Simulation summary

r2SCAN+rVV10//rev-vdW-DF2 run on the reaction CH3CH2I* → C2H5* + I* on Ru(0001) precovered with 1.9 (EtCp) per nm², 1.59 nm² cell (remark: the same calculation in rev-vdW-DF2 missed its lab check on clean surfaces' barriers; the clean surface's cell may differ in width; further bonds break past the saddle) finished: energy of the transition state less that on the clean surface, both relative to the gas = 0.31 eV
PBEsol ΔSCF on r2SCAN+rVV10 geometries run on Mo(110) with one threefold-site O atom per two top-layer Mo atoms (2×1 periodicity), surface Mo atom (bonded to O and 10 Mo, and to O of the adsorbate; 1.0 Å below the adsorbate-free surface's top heavy atom) beside intact adsorbed tricarbonyl(1,3-cyclohexadiene)ruthenium, at a coverage of 0.89/nm² (remark: its lab check passed, but had no case like this; a bond of the surface opens) finished: core-level Mo 3d5/2 binding energy (from the Fermi level, calibrated to one measured line) = 228.23 eV, core-level Mo 3d5/2 binding-energy shift (relative to the substrate's own line) = 0.33 eV
PBEsol on r2SCAN geometries run on GaN(0001), with three Cl for every four top Ga atoms, one impact of a neutral 15 eV Ar atom, incident along the normal, aimed at a point 0.1 Å from the highest atom, which is Cl, on a line that passes 0.13 Å from Cl 2.1 Å above the top and 0.40 Å from Ga at the top, slab at 0 K (remark: not checked against measurements; one trajectory, not a mean; too near zero to tell its sign) finished: lasting energy change (of the relaxed slab and whatever left it, at rest, over the untouched slab and the free projectile) = 0.02 eV
r2SCAN-D4//ωB97X-D3(BJ) run on intermediate of the gas-phase addition Nb((CH3)3CN)(N(CH3)2)3 + BCl3 → Nb(BCl2NC(CH3)3)(N(CH3)2)3Cl, in the singlet state, with the new bonds and those yet to be cleaved (remark: not checked against measurements) finished: enthalpy at 298 K relative to the separated reactants = -134.7 kJ/mol
r2SCAN on HSE06 geometries run on hafnon (hafnium silicate), silicon-vacancy pair (Si_Hf–Va_O), charge +1, spin 1/2, about Cs symmetry, nucleus: O with 2 Si at 1.65 to 1.98 Å and 1 Hf at 2.25 Å, 3.98 Å from the atom with the most spin (remark: this charge is never the stable one; in a test radical the isotropic part was over 25% off the all-electron value) finished: isotropic ¹⁷O hyperfine coupling a = -7.61 MHz, axial ¹⁷O hyperfine coupling b (A∥ = a + 2b) = -1.15 MHz
r2SCAN with semicore states run on non-crystalline In-Ga oxide of metal composition In:Ga = 1:1, Ga atom (bonded to 5 O at 1.89 to 2.00 Å), undefected host, quenched structure no. 7 (remark: such values missed their lab check; a learned potential made the glass) finished: quadrupole coupling C_Q of ⁷¹Ga = -23.2 MHz
ωB97M-V/SMD//B3LYP-D4 run on splitting of MoO2(OH)-OMoO2OH (model cluster for MoO3) at its Mo–O bond by the HF2⁻ anion together with the NH4⁺ cation in aqueous medium, 3 additional explicit water molecules, 1 M preassociated etchant, incoming ligand binds to the metal first (remark: this method missed its lab check; includes the metal's uptake of water; the metal may hold too few waters; forms with a further bridge, which can be much lower, were left out) finished: electronic energy of the intermediate relative to the separated reactants (with the bond whole and a new group other than water on the metal) = -110.8 kJ/mol, electronic energy of the product complex relative to the separated reactants = -79.1 kJ/mol
ωB97M-V//r2SCAN+rVV10 run on adsorbate-free m-HfO2(001), etch step *HfBr2 + HBr(g) → *HfBr2-Br + H (on 1 O), where Br is shared with Hf (HBr splitting its H-Br bond; once the site has reacted with 2 HBr), 1.06 nm^2 surface supercell (remark: not checked against measurements; other bonds change too; the product isn't quite the equation's; the surface is metastable, as it has a lower form) finished: reverse barrier = 1.29 eV
PBEsol run on β-Si3N4(0001) with NH2 and NH coverages of 6.0 and 6.0 nm⁻², band of the rock of NH2 bonded to Hf and N (mixed with the twist of NH2 bonded to Hf and N; one mode per cell) at the reacting site after the step N-HfCl3* + N2H4 → N-HfCl2(NHNH2)* + HCl (earlier: HfCl4 binds at N-H and loses Cl as HCl), supercell cross-section 1.5 nm² (remark: such values missed their lab check in r2SCAN+rVV10; the product may have lower forms; less sure, as it couples to atoms that were held) finished: harmonic wavenumber = 575 cm-1
r2SCAN run on amorphous In-Ga oxide (In:Ga = 1:2), O atom (bonded to 4 Ga; 2.85 Å from the defect) at an O vacancy holding one H (charge -1; as H on metal; the missing O was bonded to 1 In and 2 Ga; nearest metals Ga at 1.6 Å, In at 1.7 Å, Ga at 2.1 Å, Ga at 3.2 Å and Ga at 3.8 Å) (remark: such values missed their lab check; a learned potential made the glass; metals trap two of the electrons, and in HSE06 such forms are almost never as stable as charge +1) finished: quadrupole coupling C_Q of ¹⁷O = -2.69 MHz, field-gradient asymmetry η = 0.69
PBEsol run on adsorbed Zn cluster of size n = 2 on Cu(111), most stable configuration found, no reaction with the surface (remark: the same calculation in r2SCAN+rVV10 missed its lab check) finished: binding energy per atom against isolated adatoms (positive if bound) = 0.00 eV, energy to detach one atom as an isolated adatom = 0.00 eV, energy per atom relative to the bulk metal = 0.17 eV, binding energy per atom against free atoms (positive if bound) = 1.41 eV
r2SCAN on HSE06 geometries run on ordered Hf0.5Zr0.5O2 [Pc], substitutional chromium on the hafnium site, polar orthorhombic phase, Hf and Zr in alternate (001) planes, charge -1, spin 3/2, about C1 symmetry, nucleus: O with 1 Cr at 1.94 Å and 2 Zr at 2.02 to 2.17 Å, 1.94 Å from the atom with the most spin (remark: in a test radical the isotropic part was over 25% off the all-electron value) finished: isotropic ¹⁷O hyperfine coupling a = 0.32 MHz, axial ¹⁷O hyperfine coupling b (A∥ = a + 2b) = 1.80 MHz
r2SCAN+rVV10 with HSE06 band edges run on Al2SbAs [P-4m2], S on As's site, an ordered alloy (remark: a further charge may be stable; this method missed its lab check) finished: highest stable charge = 1 e, lowest stable charge = 0.00 e
HISS run on an O vacancy near the interface of SiO2 on GaN(1-100), 1.5 Å into the amorphous SiO2 from interface 1, at a site bonded to 2 Si, Fermi level at the VBM of GaN, against O2 molecules (remark: one site in one model; the defect moves or rebonds away from this site; not checked against measurements) finished: formation energy (charge +2) = -0.78 eV
r2SCAN molecular dynamics run on Si2N2O (disilicon dinitride oxide), primary N recoil, sinoite (c < b < a), bonded to 3 Si, 200-atom model, 0 K, kick ~3° from [-100], 76° from aiming at a bonded neighbour, trajectory line 0.2 Å from the N atom 3.9 Å ahead finished: greatest kinetic energy of any other atom (after a recoil of 11.9 eV) = 1.0 eV, greatest kinetic energy of any other atom (after a recoil of 14.3 eV) = 1.6 eV, greatest kinetic energy of any other atom (after a recoil of 17.2 eV) = 1.4 eV, greatest kinetic energy of any other atom (after a recoil of 18.8 eV) = 1.5 eV, greatest kinetic energy of any other atom (after a recoil of 20.6 eV) = 1.9 eV
HSE06 run on sphalerite-type cadmium telluride, substitutional tin on the cadmium site (remark: a further charge may be stable) finished: highest stable charge = 2 e, lowest stable charge = 0.00 e
r2SCAN on HSE06 geometries run on monoclinic ZrO2 [P21/c], vanadium (V, which isn't a vacancy) on Zr's site, charge +2, spin 1/2, about C1 symmetry, nucleus: O with 4 Zr at 2.15 to 2.30 Å, 2.54 Å from the atom with the most spin (remark: a lower, rearranged state exists; in a test radical the isotropic part was over 25% off the all-electron value) finished: isotropic ¹⁷O hyperfine coupling a = -5.60 MHz, axial ¹⁷O hyperfine coupling b (A∥ = a + 2b) = -4.32 MHz
harmonic transition-state theory on optB88-vdW//rev-vdW-DF2 run on H-loss step SiHN(C(CH3)(NCH3))(CH3)* → SiN(C(CH3)(NCH3))(CH3)* + H* on the mixed Ni/Si-terminated NiSi(010) slab (axes b < a < c) (remark: the same calculation in rev-vdW-DF2 missed its lab check on barriers) finished: log10 of the forward rate constant in s⁻¹ (200 °C) = 7.4, log10 of the forward rate constant in s⁻¹ (300 °C) = 8.5, log10 of the forward rate constant in s⁻¹ (400 °C) = 9.3, log10 of the backward rate constant in s⁻¹ (300 °C, per site at unit coverages) = 6.1
r2SCAN run on TiC (titanium carbide) [Fm-3m], antimony diffusion via vacancies, substituting for Ti, as a complex with a vacant Ti site (remark: this method missed its lab check; a lower path may be missing) finished: activation energy of diffusion at a fixed vacancy concentration = 3.66 eV
ωB97M-V with measured sublimation enthalpies and rev-vdW-DF2's formation energy of the solid run on reaction Ti(CH3CH(CH3)O)4(g) + 3 Al(CH3)3(g) → Al3Ti(s) + 4 CH3CHCH2(g) + 5/3 CH3CCH(g) + 4 CO(g) + 73/6 H2(g) (remark: this method missed its lab check) finished: reaction enthalpy at 298 K = 15.65 eV
rev-vdW-DF2 run on clean AlN(10-10) surface, ordered monolayer of the phosphonic acid C6H6F9O3P (R-PO(OH)2 → RPO3H* + H*, R = 1H,1H,2H,2H-perfluorohexyl, H* on a surface anion), coverage 2.16 molecules nm⁻², 1 per surface cell (remark: not checked against measurements; protons moved, so the layer isn't quite the equation's product) finished: reaction energy per molecule (from the uncoated surface and the gas, negative if favourable) = -7.00 eV, reaction energy per area (from the uncoated surface and the gas, negative if favourable) = -15.1 eV/nm²
RPBE on rescaled r2SCAN geometries run on Rh (rhodium) [Fm-3m], cleavage fracture on a (111) plane decorated with Y_Rh substitutional defects, Y coverage 4.0 atoms nm⁻² or 1 per 4 primitive 1×1 cells, no net cell charge, cleavage through a 2.19 Å interlayer gap (remark: not checked against measurements; may be of another magnetic state) finished: change in the rigid work of separation per Y atom (from the pure crystal's) = -0.57 eV, peak traction (in rigid separation, estimated at r2SCAN's peak opening) = 24.9 GPa, relative change in the peak traction (from the pure crystal's, estimated at r2SCAN's peak opening) = -16.5 %
RPBE-D3//r2SCAN+rVV10 run on acetylacetone (enol) adsorbed on bare anatase TiO2(001), non-dissociative adsorption, θ = 0.78 nm⁻² (remark: the real surface's reconstruction is left out; the surface is metastable, as it has a lower form; at best metastable, as a reacted form is lower in r2SCAN+rVV10; a bond of the surface opens) finished: adsorption energy (negative if bound) = -1.63 eV
HISS run on H interstitial near the interface between Al2O3 and In-terminated InP(001), 0.3 Å into the InP from interface 2, the lower cation-terminated (001) face of InP against Al2O3, bonded to 1 O at charge +1, bonded to 1 O at charge -1, Fermi level at the VBM of InP, against H2 molecules (remark: one site in one model; includes a wider rearrangement of the stack; not checked against measurements) finished: formation energy (charge +1) = -1.65 eV